| compound | space group | case | method | remark | result |
|---|---|---|---|---|---|
| the reaction CH2C(C)CH2* + O* → CH2C(C)CH* + OH* on Ru(10-11) | - | - | rev-vdW-DF2 | - | carbon-hydrogen distance in the activated complex (bond being broken) 1.46 angstrom; dTS(H-O), forming bond 1.27 angstrom; magnitude of the imaginary vibrational wavenumber at the saddle point, slab kept rigid 1684 cm^-1; q_ads(TS), net Bader charge -1.56 e; zero-point energy correction to the forward activation energy -0.19 eV |
| α-cristobalite SiO2(101) surface with 4.9 OCH3/nm² | - | band of the rock of CH3 bonded to O (16 modes per cell), simulation cell of 1.6 nm² | DFT-PBEsol | such values missed their lab check in r2SCAN+rVV10 | intensity-weighted centroid of the harmonic frequencies 1176 cm^-1 |
| 3C-SiC | F-43m | Ru on Si's site, in its lowest form at each charge | DFT-r2SCAN | not checked against measurements | lowest principal value of the elastic dipole tensor for q = +1, EF = E_VBM (positive = expansive) 6.0 eV; second-largest principal value of the elastic dipole tensor Pij at q = +1 with the Fermi level at the valence band edge (positive sign for expansion) 6.0 eV; maximum principal elastic dipole, charge +1, EF − E_VBM = 0 (positive for expansion) 7.6 eV |
| [Si(C2O4)(OH)4]²⁻ in aqueous solution | - | octahedral, singlet, ligand bound by 2 carboxyl O; ligand, in any protonation state: oxalate | ωB97M-V/SMD//B3LYP-D4 with no outer waters | - | HOMO energy -9.755 eV; E(LUMO) (may correspond to a diffuse state) 0.933 eV; continuum solvation energy -828.7 kJ/mol; dipole moment in the center-of-mass frame 5.94 D |
| a Si dangling bond (backed by three Si) near the interface of HfSiO4 on Si(001) | - | 0.6 Å into the Si from interface 1, the upper (001) face of Si against HfSiO4, total charge 0, reaction: Si• + HF → Si-F + H | RPBE | one path at one site in one model; the released atom ends up bonded, not free; not checked against measurements | initial-state energy, EIS, with the lone neutral dangling bond and HF in the gas phase as the energy zero 0.05 eV; EFS relative to neutral DB + HF(g) 0.89 eV; E(separated products) − E(separated reactants) 0.76 eV |
| gaseous bis(hexafluoroacetylacetonato)palladium (Pd(hfac)2) | - | C atom (bonded to 3 F and C; one of 4 alike), isolated-molecule calculation | r2SCAN ΔSCF on r2SCAN+rVV10 geometries | its lab check passed, but lacked some of these elements | binding energy Eb of the carbon 1s level with respect to the vacuum level on a scale anchored to one measured peak 298.63 eV; shift in C 1s core ionisation energy relative to carbon attached to 4 H in CH4 gas 7.79 eV; initial-state C 1s chemical shift referenced to C bonded to 4 H atoms in the free CH4 molecule 8.37 eV; final-state relaxation contribution to the C 1s chemical shift from carbon bonded to 4 hydrogen atoms in the free CH4 molecule -0.58 eV |
| the reaction Rh(CO)* → Rh* + CO* on Rh(111) | - | - | optB88-vdW//rev-vdW-DF2 | this method puts whole depositions too far uphill | reaction energy with each species adsorbed separately 0.18 eV |
| GaN in the flat-layer P6_3/mmc-type hexagonal structure (planarity imposed), 25% of cation sites occupied by Y | - | σ = 0, single SQS configuration, Ga36Y12N48 | r2SCAN+rVV10 | - | effective coordination number (ECN) of Ga 3.6; average bond length of Ga 1.976 angstrom; effective coordination number (ECN) of Y 4.6; average bond length of Y 2.252 angstrom; effective coordination number (ECN) of N 3.5; average bond length of N 2.021 angstrom |
| gaseous OsI | - | name: osmium monoiodide | r2SCAN-D4//ωB97X-D3(BJ) | not checked against measurements; includes a large, rough spin-orbit shift; an electronic state is unsure; not a one-electron transition, so may not be a spectrum's first strong band; probably a little low, as the bonds to iodine come out too short | vertical electron affinity 1.71 eV |
| amorphous InGaZnO4 | - | Ga atom (bonded to 5 O; 3.45 Å from the defect) at an O vacancy holding one H (charge -1; as H on metal; the missing O was bonded to 1 In, 2 Ga and 1 Zn; nearest metals Zn at 1.8 Å, Ga at 2.2 Å, Ga at 2.4 Å, In at 2.5 Å and Ga at 2.9 Å) | DFT-r2SCAN | not checked against measurements; a learned potential made the glass; it may ionize in a larger cell; metals trap two of the electrons, and in HSE06 such forms are almost never as stable as charge +1; includes a lasting rearrangement of the glass; without the cell's charged background, about 0.2 eV higher per unit of positive charge; with the core hole its sign may differ | ΔEB(Ga 1s, initial state) with respect to the pristine-film Ga average 0.28 eV; Ga 1s BE shift (initial state only, same atom, defective minus pristine) 0.22 eV |
| the aqueous cleavage of the Si-O bond of Si(OH)2F-OSi(OH)3 (a cluster model of SiO2) by H2SO4 | - | 3 further explicit waters, etchant at 1 mol/L, its parts already together, associative path | ωB97M-V/C-PCM//B3LYP-D4 | this method missed its lab check; the change with temperature is unreliable | log10 of the reaction rate per bond in 1/s from the Eyring equation at 80 °C with the preassociated etchant complex at 1 M 0.3; log10 of the reaction rate per bond in 1/s from the Eyring equation at 160 °C with the preassociated etchant complex at 1 M 0.4 |
| gas-phase dissociative ionization e⁻ + ZrCl3(StBu) → ZrCl2(StBu)⁺ + Cl + 2 e⁻ | - | - | PBE0-D3(BJ)//ωB97X-D3(BJ) | not checked against measurements | thermochemical reaction threshold ΔE(0 K) 11.49 eV |